Simulation summary

[r²SCAN+rVV10] CaPb2I6 (C2/m, no. 12): m_e* = 0.44 m_e
[TASK] Li2ZnGeTe4 (I-42m): m_e* = 0.30 m_e
[DFT-r2SCAN] Sn2Si5Ge (Pm) (remark: doubtful: the gap is so narrow that the bands may be inverted): m_e* = 0.24 m_e
[PBEsol+D3(BJ)] ordered AlP0.25As0.75 (P-4m2, no. 115): m_e* = 0.30 m_e
[rev-vdW-DF2] K6Ag2IBr3 (C2, no. 5): m_e* = 0.65 m_e
[DFT-PBEsol] SrPb5Se6 (C2/m, no. 12): m_e* = 0.17 m_e
[DFT-r2SCAN] K2InBiCl6 (R3): m_e* = 0.97 m_e
[TASK] K2BaSrI6 (R3, no. 146): m_e* = 1.74 m_e